Computed values

SrPd4In6 (space group P-6m2)
functional: r²SCAN
ε1 at 633 nm: -14
dielectric loss factor ε″ at 633 nm wavelength: 14

Ba3Pd2Bi7 (space group Cmmm)
functional: r²SCAN+rVV10
average volume per atom: 31.6 A^3/atom

LaRhAl4 (space group Cmcm)
functional: r²SCAN
average volume per atom: 19.3 A^3/atom

Cu2MnGeTe2S2 (space group Fmm2)
functional: r²SCAN
magnitude of the Mn spin magnetic moment with spin-orbit coupling: 4.16 μ_B

Li14Tc2N9 (space group P-3)
functional: r²SCAN
enthalpy of formation: -0.65 eV per atom

LaAuSe (space group P4/nmm)
functional: r²SCAN+rVV10
enthalpy of formation: -1.58 eV per atom

V2Fe5SiB2 (space group P4/mbm)
functional: r²SCAN
shortest Fe–B distance: 1.99 Å
shortest Fe–Si distance: 2.33 Å
shortest V–B distance: 2.38 Å

BaPdSnSb (space group Cmcm), Mössbauer signal from 119Sn nuclei
functional: r²SCAN+rVV10
isomer shift (IS) at the Sn site relative to CaSnO3 or SnO2: 1.96 mm/s
QS(Sn): 1.13 mm/s
EFG Vzz (Sn): -13.4 ×10²¹ V/m²
asymmetry parameter η of the Sn EFG tensor: 0.28

Ni2PdAs (space group Cmcm)
functional: r²SCAN
ε2^inter(3 eV): 12
ε2^inter(5 eV): 6.4

Sr6ZnBi2 (space group P-62m)
functional: r²SCAN+rVV10
elastic stiffness constant C11: 45.7 GPa
elastic stiffness constant C12: 19.5 GPa
elastic stiffness constant C13: 17.0 GPa
elastic stiffness constant C33: 39.6 GPa
elastic stiffness constant C44: 22.0 GPa

Lu5Ru2O12 (space group C2/m)
functional: r²SCAN
rate of change of the band gap with pressure: 1.5 meV/GPa
computed volume deformation potential of the band gap aV: -0.27 eV
computed direct band gap deformation potential ∂Eg,dir/∂ln V: -0.29 eV
relative change in magnetic moment per unit volumetric strain, (dM/M)/(dV/V): 0.26
bulk modulus −V(∂P/∂V): 183 GPa

LaRuRhP2 (space group I-4m2)
functional: r²SCAN
EFG Vzz (La): -3.03 ×10²¹ V/m²
asymmetry parameter η of the La EFG tensor: 0.00
absolute value of the nuclear quadrupole coupling constant of lanthanum: 15.1 MHz
La NQR frequency ν_NQR (highest line): 3.24 MHz
EFG Vzz (Ru): 0.00 ×10²¹ V/m²
EFG Vzz (Rh): 2.16 ×10²¹ V/m²